| Crystal | Space group | System | Method | Result | measured |
|---|---|---|---|---|---|
| BaFe2AsP | I4mm | - | r²SCAN | density 5.77 g cm⁻³; E_coh per atom 4.27 eV/atom; electronic DOS g(EF) 0.10 per eV per atom | - |
| Nb3CoB4 | Immm | - | GGA-PBE | density 7.00 g cm⁻³; E_coh per atom 6.87 eV/atom; electronic DOS g(EF) 0.27 per eV per atom | - |
| Na2SiSe3 | C2/m | - | r²SCAN | density 3.06 g cm⁻³; decomposition energy ΔEd (compound minus competing phases) 33 meV atom⁻¹; E_coh per atom 3.39 eV/atom | - |
| Li3Ge | Cmmm | - | GGA-PBE | density 2.37 g cm⁻³; E_coh per atom 2.45 eV/atom; electronic DOS g(EF) 0.25 per eV per atom | - |
| Li3Fe2PdF12 | P21/c | - | r²SCAN+U | density 3.88 g cm⁻³; decomposition energy ΔEd (compound minus competing phases) 11 meV atom⁻¹ | - |
| Mn2MoGa | I4/mmm | - | r²SCAN | density 7.98 g cm⁻³; E_coh per atom 3.82 eV/atom; electronic DOS g(EF) 0.477 per eV per atom | - |
| H6Si2O | P21 | - | r²SCAN+D4 | density 1.19 g cm⁻³; decomposition energy ΔEd (compound minus competing phases) 57 meV atom⁻¹ | - |
| Ta2O5 | I41/amd | - | r²SCAN | density 7.60 g cm⁻³; decomposition energy ΔEd (compound minus competing phases) -109 meV atom⁻¹; E_coh per atom 7.39 eV/atom | Ta2O5 (rhombic): cohesive energy 7.1745 eV per atom (0 K); Ta2O5 (β (orthorhombic)): density 8.18 g/cm³ (296 K) |
| La2MgSb4 | P-4m2 | - | r²SCAN+rVV10 | density 6.13 g cm⁻³; E_coh per atom 4.05 eV/atom; electronic DOS g(EF) 0.219 per eV per atom | - |
| Cu2MgO2 | P41212 | - | r²SCAN | density 5.04 g cm⁻³; decomposition energy ΔEd (compound minus competing phases) 80 meV atom⁻¹; E_coh per atom 4.45 eV/atom | - |
| AlHSe | C2/c | - | r²SCAN+rVV10 | density 3.93 g cm⁻³; decomposition energy ΔEd (compound minus competing phases) -19 meV atom⁻¹; E_coh per atom 3.53 eV/atom | - |
| Co3Ir | P63/mmc | - | r²SCAN | density 13.00 g cm⁻³; decomposition energy ΔEd (compound minus competing phases) 16 meV atom⁻¹; E_coh per atom 5.31 eV/atom; electronic DOS g(EF) 0.76 per eV per atom | - |
| Y2Ta7Os3B8 | Pmmm | non-spin-polarized | GGA-PBE | density 13.57 g cm⁻³; E_coh per atom 7.64 eV/atom; electronic DOS g(EF) 0.28 per eV per atom | - |
| Li2Ca2BN3 | P63/mmc | - | r²SCAN | density 2.14 g cm⁻³; decomposition energy ΔEd (compound minus competing phases) 84 meV atom⁻¹; E_coh per atom 4.46 eV/atom | - |
| Sc2Rh5GaB2 | P4/mbm | - | GGA-PBE | density 8.65 g cm⁻³; decomposition energy ΔEd (compound minus competing phases) -95 meV atom⁻¹; E_coh per atom 6.09 eV/atom; electronic DOS g(EF) 0.27 per eV per atom | - |
| SbSI | Pnma | - | optB86b-vdW | density 4.79 g cm⁻³; decomposition energy ΔEd (compound minus competing phases) 33 meV atom⁻¹ | density 5.33 g/cm³ (308 K, X-ray) |